Ca4GeS5 in I4, (100) surface, 4.4 Å film / DFT (PBEsol) / γ<sub>surf</sub> 0.64 J/m2